| Formula | System | Functional | Remark | TS energy vs. gas-phase reactant [eV] |
|---|---|---|---|---|
| CH3CH2OH(ad) → CH3CHOH(ad) + H(ad) on EtCp/Ir(111) (EtCp precoverage 1.9 × 10¹⁴ cm⁻²) | 1.61 nm² surface supercell | rev-vdW-DF2 | this method missed its lab check on clean surfaces' barriers; any barrier to entering the layer is left out | 0.00 |
| the reaction SiI3CH3* → SiI2CH3* + I* on Si/Ti-terminated C54-TiSi2(131) (axes a < b < c) | - | rev-vdW-DF2 | this method missed its lab check; it probably has a faster way to split; further bonds break past the saddle | -2.74 |
| surface reaction (CH3)2NNH2_ads → CH3N(CH2)NH2_ads + H_ads on Mo(110) with 10.7 × 10¹⁴ cm⁻² of preadsorbed O | 1.12 nm² surface supercell | rev-vdW-DF2 | this method missed its lab check on clean surfaces' barriers; the layer has a lower arrangement that the search missed; the barrier may be too high, as the path starts above the reactants' lowest state; the layer rearranges into a higher form than its reference, and a lower one may exist; any barrier to entering the layer is left out | -0.37 |
| reaction Ru(cymene)(chd)* → Ru(cyclo[C(C(CH3)2)CHCHC(CH3)CHCH])(chd)* + H* on Ru(0001) precovered with 5.0 O per nm² | 1.59 nm² cell, chd: 1,3-cyclohexadiene, cymene: p-cymene | r²SCAN+rVV10//rev-vdW-DF2 | the same calculation in rev-vdW-DF2 missed its lab check on clean surfaces' barriers; any barrier to entering the layer is left out | -1.45 |
| reaction Rh(acac)(cod)* → Rh(CH3C(O)CHC(CH2)O)(cod)* + H* on Rh(111) precovered with 5.7 CO per nm² | 1.57 nm² cell, acac: acetylacetonate, cod: 1,5-cyclooctadiene | optB88-vdW//rev-vdW-DF2 | the same calculation in rev-vdW-DF2 missed its lab check on clean surfaces' barriers; any barrier to entering the layer is left out | -2.53 |
| SiHCl3* dissociating to SiCl3* and H* on δ-Ni2Si(100) (b < a < c), Ni-terminated and precovered with 22.9 Ni/nm² | 1.05 nm² surface supercell | rev-vdW-DF2 | this method missed its lab check on clean surfaces' barriers; the saddle is mainly another motion than the bond's breaking | -0.97 |
| reaction Pt(CH3)3(Cp)* → Pt(CH2)(CH3)2(Cp)* + H* on Si-terminated PtSi(011) (axes b < a < c) precovered with 5.7 I per nm² | 1.58 nm² surface supercell | optB88-vdW//rev-vdW-DF2 | the same calculation in rev-vdW-DF2 missed its lab check on clean surfaces' barriers | 1.85 |
| reaction Ni(dmap)2* → Ni(CH3N(CH3)CH2C(CH3)O)(dmap)* + H* on Al/Ni-terminated NiAl(110) precovered with 4.9 Al(CH3) per nm² | 1.64 nm² cell, dmap: 1-dimethylamino-2-propoxide | RPBE//rev-vdW-DF2 | the barrier may be too high, as the path starts above the reactants' lowest state; any barrier to entering the layer is left out; the top lies below the separated reactants or products | 2.83 |
| dissociation of adsorbed SiH3CH3 into adsorbed CH3 and SiH3 on the Si-terminated (112) surface of tetragonal MoSi2 carrying 16.9 F atoms per nm² | 1.24 nm² surface supercell | optB88-vdW//rev-vdW-DF2 | the same calculation in rev-vdW-DF2 missed its lab check on clean surfaces' barriers; the layer has a lower arrangement that the search missed; the surface itself rearranges; the layer rearranges into a higher form than its reference, and a lower one may exist; may include a further rebuilding of the surface | 3.09 |
| reaction IrF6* → IrF5* + F* on Si-terminated IrSi(011) (axes b < a < c) precovered with 3.8 N(CH3)2 per nm² | 1.57 nm² surface supercell | optB88-vdW//rev-vdW-DF2 | the same calculation in rev-vdW-DF2 missed its lab check on clean surfaces' barriers; the layer rearranges into a higher form than its reference, and a lower one may exist; any barrier to entering the layer is left out | -4.74 |
| the reaction SiH2Cl2* → SiH2Cl* + Cl* on Si-terminated NbSi2(10-12) precovered with 16.9 Nb per nm² | 1.53 nm² cell | rev-vdW-DF2 | this method missed its lab check on clean surfaces' barriers; the layer has a lower arrangement that the search missed; the surface itself rearranges; the layer is metastable; further bonds break past the saddle | -3.16 |